Ba3Mg4Au4 in No. 71 / OFR2 / calculated band-gap energy: 0.00 eV